rVV10 gives PtPd3 (space group P-6m2, #187) a density of states N(E) averaged over approximately E_F ± 0.2 eV of 2.049 states/eV per atom and a ⟨v_F⟩ of 2.550 10⁵ m/s.

TASK gives NpFe2Ge2 (space group I4/mmm) a density of states N(E) averaged over approximately E_F ± 0.2 eV of 1.093 states/eV per atom, a spin polarisation in the vicinity of the Fermi level of 30.71 % and a maximum local spin moment of 3.864 Bohr magnetons.